Simulation summary

Nb2Mn3Co (R-3m)
functional: MACE-MPA-0 (machine-learned potential)
formation energy per atom: -0.20 eV per atom

ZnB2SiO6 (R-3)
functional: r2SCAN
formation energy per atom: -2.49 eV per atom

HfZrS3Te (P3m1)
functional: LDA
remark: doubtful: it includes the strain energy of another functional's geometry
formation energy per atom: -1.47 eV per atom

HfZrTiWS8 (P2/m)
functional: LDA
remark: doubtful: it includes the strain energy of another functional's geometry
formation energy per atom: -1.34 eV per atom

CaVMnP2 (I-4m2)
functional: PBEsol
formation energy per atom: -0.84 eV per atom

TiWCo5RuAl4 (Pmmm)
functional: optPBE-vdW
remark: doubtful: it includes the strain energy of another functional's geometry
formation energy per atom: -0.43 eV per atom

C7H3F2N (P21/m)
functional: rVV10
formation energy per atom: -0.30 eV per atom

Fe8Au (Immm), moments aligned ferromagnetically
functional: MS-PBEl
remark: doubtful: it includes the strain energy of another functional's geometry
formation energy per atom: 0.03 eV per atom

PtCo3Al4 (Im-3m)
functional: LAK
remark: doubtful: it includes the strain energy of another functional's geometry
formation energy per atom: -0.59 eV per atom

HgTlN3O6 (R3)
functional: vdW-DF-cx
remark: doubtful: it includes the strain energy of another functional's geometry
formation energy per atom: -0.51 eV per atom

SrFeVF7 (C2)
functional: PBE+U
formation energy per atom: -3.31 eV per atom

Ga5Al3N8 (R3m)
functional: PBEsol+D3
remark: doubtful: it includes the strain energy of another functional's geometry
formation energy per atom: -1.13 eV per atom